Computed values

compound	space group	method	result
S₂Sr	Immm, #71	r²SCAN+rVV10	hole mass (along a) 0.51 m_e; hole mass (along c) 0.65 m_e; hole mass (along b) 0.69 m_e
C4H6CuO6	P21/c	r²SCAN+rVV10	hole mass (along b) 8.5 m_e; hole mass (at 4° from c) 14 m_e; hole mass (at 4° from the normal to the bc plane) 45 m_e
Ba₂FN	R3m, #160	r2SCAN	hole mass (in the ab plane) 6.0 m_e
IInS	Pmmn, #59	r²SCAN+rVV10	hole mass (along a) 0.24 m_e; hole mass (along c) 1.3 m_e; hole mass (along b) 4.5 m_e
Eu₂PbSnTe₄	P4/mmm, #123	r²SCAN+rVV10	hole mass (in the ab plane) 5.1 m_e
Ba2GeO2S2	P21/m	r2SCAN	hole mass (along b) 0.54 m_e; hole mass (along c) 3.7 m_e
Na₂NpS₆Y₂	C2/m, #12	r²SCAN+rVV10	hole mass (along a) 5.0 m_e; hole mass (along b) 22 m_e
Ba₃NaO₆Ta	R3̄c, #167	r2SCAN	hole mass (in the ab plane) 6.1 m_e; hole mass (along c) 3.4 m_e
B₂CrO₆Y	R3̄, #148	r²SCAN+U	hole mass (in the ab plane) 3.4 m_e; hole mass (along c) 2.1 m_e
Rb2Al2P2O	C2/m	r2SCAN	hole mass (along b) 0.29 m_e; hole mass (at 19° from the normal to the ab plane) 7.0 m_e; hole mass (at 19° from a) 22 m_e
ordered Mg₀.₇₅Cd₀.₂₅CO₃	R32, #155	r2SCAN	hole mass (in the ab plane) 15 m_e
Bi₂₄O₄₁V₂	P222, #16	r2SCAN	hole mass (along b) 0.61 m_e; hole mass (along a) 3.8 m_e
BaGeMg	P6₃/mmc, #194	r2SCAN	hole mass (in the ab plane) 0.22 m_e; hole mass (along c) 0.65 m_e
orthorhombic CrErO₃	-	r²SCAN+U	hole mass (along a) 3.3 m_e; hole mass (along c) 3.9 m_e; hole mass (along b) 4.2 m_e
N₂OTi₂	P1, #1	r2SCAN	hole mass (at 13° from [101]) 0.76 m_e; hole mass (at 15° from [011]) 2.0 m_e; hole mass (at 7° from [110]) 5.7 m_e
Sn₂O(C₄O₄)·H₂O	C2/m, #12	r²SCAN+rVV10	hole mass (at 10° from the normal to the bc plane) 2.3 m_e; hole mass (across that direction) 0.63 m_e